{"compound": "SiH3SiHSiH3 adsorbed on a silicon-terminated Mo3Si(110) slab precovered with 14.8 fluorine atoms per nm²", "system": "1.35 nm² cell", "method": "rev-vdW-DF2", "remark": "this method missed its lab check on clean surfaces; the surface itself rearranges; the layer rearranges into a lower form than its reference; may include a further rebuilding of the surface", "formation energy referenced to gas-phase SiH4 and H2 [eV]": 0.11}
{"compound": "a-HfO2 on monolayer WS2", "system": "Hf atom (bonded to 6 O at 2.06 to 2.36 Å; 2.1 Å from the defect's centre; 5.4 Å into the amorphous HfO2 from the interface) at an O vacancy (charge 0; 6.2 Å into the amorphous HfO2 from the interface) in a stack", "method": "PBEsol ΔSCF on HSE06+D3(BJ) geometries", "remark": "atoms' shifts narrowly missed their lab check; one small model of the interface; the frozen core made Hf's shifts 21% too large in test molecules", "ΔEB(Hf 4f) referenced to the average line position inside the a-HfO2 layer without the defect [eV]": -0.34, "Hf 4f binding energy shift due to initial-state effects, relative to the line averaged over the interior of the amorphous HfO2 before the defect is introduced [eV]": 0.14, "final-state contribution to the Hf 4f core-level shift relative to the mean line inside defect-free amorphous HfO2 [eV]": -0.48}
{"compound": "amorphous InGaZnO_x (In/Ga/Zn molar ratio 3/1/2)", "system": "O atom (bonded to 2 In and 2 Zn; 3.81 Å from the defect) (the lower in coupling of 2 such) at an O vacancy (charge +2; the missing O was bonded to 1 In, 1 Ga and 1 Zn; nearest metals Zn at 1.8 Å, Ga at 2.0 Å, In at 2.6 Å, In at 3.3 Å and In at 3.4 Å)", "method": "LAK on r2SCAN geometries", "remark": "such values missed their lab check; a learned potential made the glass; the structure isn't a minimum in HSE06", "¹⁷O QCC (C_Q) [MHz]": -2.95}
{"compound": "wet-etch step in which HF in water breaks the Sn-O bond of the SnO cluster model Sn(OH)-OSnOH", "system": "3 further explicit waters, etchant at 1 mol/L, a path on which the metal first binds the new group", "method": "r2SCAN-D4/SMD//B3LYP-D4", "remark": "this method missed its lab check; includes the metal's uptake of water; the metal may hold too few waters; forms with a further bridge, which can be much lower, were left out", "free energy of the pre-reaction complex with respect to the isolated reactants at 25 °C [kJ/mol]": -97.6, "ΔG_TS1 relative to the sum of the isolated reactants (Sn–F bond making, T = 25 °C) [kJ/mol]": -86.3, "Gibbs free energy of the intermediate (bond intact, new non-water ligand on the metal) relative to the separated reactants at 25 °C [kJ/mol]": -119.6, "Gibbs energy ΔG of the post-reactive complex relative to the reactants at infinite separation (25 °C) [kJ/mol]": -96.9}
{"compound": "oxygen adatom on PF3-precovered ruthenium (0001) (2.9 × 10¹⁴ PF3 per cm²)", "system": "1.02 nm² cell", "method": "rev-vdW-DF2", "adsorbate net charge from Bader charge analysis [e]": -0.86, "adsorption-induced work function change [eV]": 0.01, "upper end of the adsorbate's harmonic vibrational spectrum [cm⁻¹]": 474}
{"compound": "bare TiN(100)", "system": "ordered monolayer of the sulfonic acid C18H38O3S (R-SO3H → RSO3* + ½ H2, R = octadecyl)", "method": "rev-vdW-DF2", "remark": "not checked against measurements; a small difference, which magnifies errors", "reaction energy ΔEr per molecule inserted into the monolayer (from 3.20 to 3.74 molecules/nm², negative if downhill) [eV]": -3.3, "reaction energy ΔEr per molecule inserted into the monolayer (from 3.74 to 4.48 molecules/nm², negative if downhill) [eV]": -4.8}
{"compound": "alpha-GaN", "system": "vacancy–Mn defect pair (VN–MnGa), charge 0, spin 5/2, about Cs symmetry, nucleus: Ga with 4 N at 1.92 to 1.96 Å, 3.18 Å from the atom with the most spin, mean of 2 alike", "method": "HSE06", "remark": "the isotropic part lacks core polarization", "gallium-69 contact hyperfine constant [MHz]": 8.78, "dipolar hyperfine coupling T(⁶⁹Ga) (A∥ = A_iso + 2T) [MHz]": 0.69}
{"compound": "SrO-terminated tetragonal SrTiO3 (001), originally clean, after adsorbing 9.9 HCl per square nanometre", "system": "1.21 nm² cell", "method": "r2SCAN+rVV10", "remark": "a rebuilt layer, which a real surface needn't reach; from a provisional projection", "average ICOHP of the H-O bonds for added H coordinated to 1 O [eV]": -9.42, "avg. H-O bond order from ICOBI, added H on 1 O": 0.78}
{"compound": "silicon (111) surface, initially bare with a (2×2) adatom and rest-atom structure, with 3.9 × 10¹⁴ Br atoms/cm² adsorbed", "system": "reaction 1/2 Br2(g) → Br(surface), 1.53 nm² cell", "method": "rev-vdW-DF2//r2SCAN+rVV10", "remark": "r2SCAN+rVV10 missed its lab check on metals", "mean energy of reaction for building up this coverage from zero [eV]": -2.21, "interval-averaged reaction energy (coverage from 2.6/nm² to the current coverage) [eV]": -2.21}
{"compound": "Ni", "space_group": "No. 225", "system": "unsupported 1.2-nm-thick nanosheet with (111) faces, made, 6 atomic layers", "method": "PBEsol", "electronic density of states at the Fermi energy, N(EF) [states/(eV atom)]": 1.70}
{"compound": "ClF3 adsorbed on bare In0.5Ga0.5As(110)", "system": "coverage 0.69 per nm², intact", "method": "r2SCAN+rVV10", "remark": "this method missed its lab check; partly dissociated, with a bond stretched by over 18%; the alloy is an ordered stand-in; at best metastable, as a reacted form is lower in r2SCAN+rVV10", "electronic adsorption energy ΔE_ads, exothermic negative [eV]": -1.55}
{"compound": "Ge-I", "system": "substitutional O dopant (OGe), at the measured lattice, charge -1, C2v symmetry, local vibrational mode: the highest of 2, an asymmetric Ge-O-Ge stretch", "method": "HSE06", "ω_harm (64-site cell, 1 k-point) [cm⁻¹]": 680}
{"compound": "TiAlN2", "space_group": "No. 141", "system": "Cl at a vacancy trap on the N sublattice", "method": "r2SCAN+rVV10 on rescaled r2SCAN geometries", "remark": "not checked against measurements; the small cell strains the interstitial, raising its energy", "log₁₀ cv for 50% Cl trapping at 100 °C (cv in vacancies per host atom)": -87.7, "log₁₀ cv for 50% Cl trapping at 400 °C (cv in vacancies per host atom)": -48.5, "log₁₀ cv for 50% Cl trapping at 800 °C (cv in vacancies per host atom)": -30.3}
{"compound": "free-standing single layer of 1T-HfSe2 with one adsorbed potassium atom", "method": "HSE06", "remark": "a shallow level, mostly set by the cell's size; depends on the cell's size; such values missed their lab check", "(+/0) defect level above the top of the valence band [eV]": 1.14, "(+/0) defect level below the bottom of the conduction band [eV]": 0.22, "ε(+1/0) − E_vac [eV]": -5.00}
{"compound": "amorphous InGaZnO_x (In/Ga/Zn molar ratio 1/1/4)", "system": "O atom (neighbours Ga at 1.86 Å (which has 4 O), Zn at 1.93 Å (4 O), In at 2.13 Å (3 O); 2.64 Å from the defect) at an O vacancy (charge 0; the missing O was bonded to 1 In and 2 Zn; nearest metals Zn at 1.6 Å, Zn at 1.7 Å, In at 1.8 Å, Zn at 2.8 Å and In at 3.0 Å)", "method": "r2SCAN with a full core hole", "remark": "such values missed their lab check; a learned potential made the glass", "O K-edge absorption onset shift relative to the same atom without the defect [eV]": -0.16, "shift of the intensity-weighted mean energy of the O K-edge absorption vs. the same atom with the defect absent [eV]": -0.08}
{"compound": "OH/H-terminated AlN(10-10) (one OH on each surface Al, one H on each surface N)", "system": "band of the O-H stretch of weakly hydrogen-bonded OH bonded to Al (3 modes per cell) at the reacting site before the step O-H* + SiMe3(NMe2) → O-SiMe3* + HNMe2, 0.9 nm² cell", "method": "r2SCAN+rVV10", "d_avg of the bonds involved in the stretching mode [Å]": 0.965, "interatomic force constant along the bond axis, from the Cartesian Hessian [eV/Å²]": 48.5, "H···O hydrogen bond distance [Å]": 2.35}
{"compound": "β-Ga2O3", "system": "vacancy–C defect pair (VO–CO), on the O site with 3 Ga neighbours at a mean 1.91 Å and the O site with 4 Ga neighbours at a mean 2.01 Å, net spin 1 μB at charge +1 and 0 μB at charge 0, in a metastable form at charge 0", "method": "HSE06", "remark": "one charge is never the lowest (negative U); such values missed their lab check", "structural relaxation energy of the q = +1 state from the atomic positions of the q = 0 state [eV]": 1.52, "mean number of phonons emitted (Huang–Rhys factor) on relaxing in charge state +1 from the charge 0 geometry": 49, "effective phonon energy at charge +1, +1/0 configuration coordinate [meV]": 27, "structural relaxation energy of the q = 0 state from the atomic positions of the q = +1 state [eV]": 1.08, "mean number of phonons emitted (Huang–Rhys factor) on relaxing in charge state 0 from the charge +1 geometry": 36, "effective phonon energy at charge 0, +1/0 configuration coordinate [meV]": 24}
{"compound": "gaseous Al(iBu)", "system": "name: isobutylaluminium", "method": "binary-encounter-Bethe (BEB) theory on Hartree-Fock orbitals with an ωB97M-V threshold", "remark": "this method missed its lab check", "maximum of the total ionization cross section σ_ion(E) for electron collisions [Å²]": 14.7}
{"compound": "zinc-blende ZnSe", "space_group": "No. 216", "system": "P substituting for Se (PSe), charge -1, Td symmetry, local vibrational mode: the only one, 3-fold degenerate", "method": "PBEsol at r2SCAN's lattice", "ω_harm (64-site cell, 1 k-point) [cm⁻¹]": 362}
{"compound": "one N atom on free-standing monolayer h-BN with a six-atom pore (one ring) whose 6 edge atoms are each terminated by one H", "system": "where it lands", "method": "RPBE-D3(0) on r2SCAN+rVV10 geometries", "total spin magnetic moment [Bohr magnetons]": 1}
{"compound": "near-interface oxygen vacancy in a-La2O3/a-SiO2", "system": "2.4 Å into the amorphous La2O3 from interface 1, at a site bonded to 3 La", "method": "HSE06", "remark": "one site in one model", "total spin moment in charge state -1 [Bohr magnetons]": 1, "shortest La–La internuclear distance across the vacancy with defect charge q = -1 [Å]": 3.90, "Hirshfeld spin moment of the La atom carrying the most spin, charge state -1 [Bohr magnetons]": 0.18}
{"compound": "short-circuited Ta(110)/ZrO2(001)/Ta(110) capacitor with a polar Pca2_1 film", "system": "8 cation planes thick, bcc Ta strained to fit the film, abrupt single-domain model, polarization counted from cubic fluorite", "method": "PBEsol with a finer k-mesh on r2SCAN+rVV10 geometries", "remark": "the same calculation in r2SCAN+rVV10 missed its lab check; includes any change in the interface's bonding", "n-type SBH difference between polarization states (away from minus toward the electrode) [eV]": -0.42}
{"compound": "bare Al(111)", "system": "ordered monolayer of the phosphonic acid C6H2F5O3P (R-PO(OH)2 → RPO3H* + ½ H2, R = pentafluorophenyl), 4.15 molecules per nm², 2 per cell", "method": "optB88-vdW on rev-vdW-DF2 geometries", "remark": "this kind of calculation missed its lab check; such changes were mostly too negative; noisy by about 0.05 eV; a thicker slab binds a little more weakly", "Φ_coated − Φ_uncoated [eV]": -0.17}
{"compound": "reaction Al(C2H5)2(hfac)* → Al(C2H5)(hfac)* + C2H5* on Al/Cu-terminated η2-CuAl(001) (axes b < c < a)", "system": "hfac: hexafluoroacetylacetonate", "method": "harmonic transition-state theory on rev-vdW-DF2", "remark": "this method missed its lab check on barriers", "200 °C forward rate constant, log10(k/s⁻¹)": 6.8, "300 °C forward rate constant, log10(k/s⁻¹)": 7.7, "400 °C forward rate constant, log10(k/s⁻¹)": 8.4, "log10 of the reverse rate constant in s⁻¹ at 300 °C, per site at unit coverages": 0.6, "log10 of the reactive sticking coefficient at 300 °C": 0.0}